When CsKGaCl₅ (No. 44) is calculated with HSE06 (remark: doubtful: it includes the strain energy of another functional's geometry), the formation energy referenced to the I4mm phases of Cs₂GaCl₅ and K₂GaCl₅ is 7.464 meV atom⁻¹.
We ran vdW-DF-cx on Mg3ZnO4 (P4/nmm) (-2.25% biaxial strain in the (001) plane) and found that its strain energy is 10.45 meV atom⁻¹ and its average in-plane stress (tensile positive) is -8.152 GPa.
When Sn₃Se₄ (No. 55) is calculated with mTASK, the D(E) averaged from about 0.4 eV below to about 0.4 eV above EF is 0.064 states/eV per atom.
When Hf3TaNi2 (Fmm2) is calculated with mBEEF (remark: doubtful: it includes the strain energy of another functional's geometry), the E_form is -0.31 eV per atom.
We ran evGW0@r2SCAN on LiCa₂PSe (No. 123) (-3% isotropic strain within the (001) plane) and found that its computed direct gap Eg,dir is 2.821 eV.
We ran r2SCAN on RbCd₃ZnPAs₂ (No. 25) and found that its E_form is -0.32 eV per atom.
We ran PET-OMat-S (machine-learned potential) on Sc3Zr2TiCo6 (Cmmm) (+1.2% biaxial strain in the (001) plane) and found that its atomic volume is 15.6 Å³/atom.
When MgZr₂Sn (No. 139) is calculated with r2SCAN, the atomic volume is 21.7 Å³/atom.
We ran r2SCAN+rVV10 on Cu₂GaPSe₄ (No. 121) (lattice fixed to that of Cu₂GaAsSe₄) and found that its D(E) averaged from about 0.2 eV below to about 0.2 eV above EF is 0.193 states/eV per atom.
When Pd₃Sn₂S₂ (No. 166) is calculated with PET-OMat-S (machine-learned potential), the C44 is 31.67 GPa, the νH is 0.323, the polycrystalline longitudinal sound velocity is 3.735 km/s, the polycrystalline shear wave velocity is 1.911 km/s and the θD from the mean sound velocity is 235.1 K.
When Rb₂HgBi (No. 63) is calculated with r2SCAN, the D(E) averaged from about 0.2 eV below to about 0.2 eV above EF is 0.530 states/eV per atom.
We ran r2SCAN on CuAl₂SeTe₃ (No. 1) and found that its D(E) averaged from about 0.2 eV below to about 0.2 eV above EF is 0.695 states/eV per atom, its isotropic shear modulus μ (Hill approximation) is 12.32 GPa, its aggregate Young's modulus Y (VRH) is 33.11 GPa, its νH is 0.343, its polycrystalline longitudinal sound velocity is 3.253 km/s and its polycrystalline shear wave velocity is 1.589 km/s.
When VPd₃ (No. 123) is calculated with SevenNet-0 (machine-learned potential), the frequency of the highest optical mode at Γ in the computed cell is 252.3 cm^-1.
When Mn₂STe (No. 31) (external pressure of 1.5 GPa) is calculated with PET-OMat-S (machine-learned potential) (remark: without LO-TO splitting), the ω_max(Γ) is 291 cm^-1.
When CsNS₃ (No. 160) is calculated with MS-B86bl (remark: doubtful: the gap is so narrow that the bands may be crossed or inverted), the computed direct gap Eg,dir is 0.036 eV.
We ran r2SCAN on Fr₂LuAgBr₆ (No. 225) (uniaxial [110] strain of +1.5%) and found that its strain energy is 0.628 meV atom⁻¹ and its uniaxial tensile stress (negative in compression) is 0.375 GPa.
When BaO₄ (No. 10) is calculated with rVV10, the computed energy band gap is 0.00 eV.
When A15 Ta3Au (Pm-3n) is calculated with MACE-MPA-0 (machine-learned potential) (remark: without LO-TO splitting), the ω_max(Γ) is 88 cm^-1.
When wurtzite BP (No. 186) (ε_biax = -3% in the (0001) plane, all other strains zero) is calculated with PET-OMAD-S (machine-learned potential), the strain energy is 29.98 meV atom⁻¹ and the average in-plane stress (tensile positive) is -14.66 GPa.
When Hf2GaGe3 (R-3m) is calculated with PBEsol, the lowest optical phonon frequency at Γ (imaginary shown as negative) is -102.3 cm^-1.
We ran PBEsol on AuNi₅Sn₂ (No. 139) (remark: without LO-TO splitting) and found that its ω_max(Γ) is 258 cm^-1.
When Sc₂InAlN₄ (No. 10) (uniaxial [100] strain of +3.6%) is calculated with DD-RSH-CAM, the computed energy band gap is 2.78 eV.
When MgLu3O (Pm-3m) is calculated with r2SCAN, the C33 is 163.8 GPa, the C44 is 50.82 GPa, the frequency of the highest optical mode at Γ in the computed cell is 367.2 cm^-1, the νH is 0.222, the polycrystalline longitudinal sound velocity is 4.103 km/s and the polycrystalline shear wave velocity is 2.452 km/s.
When InGaAlAs3 (P3m1) (+3% uniaxial strain along [0001]) is calculated with r2SCAN, the atomic volume is 25.1 Å³/atom.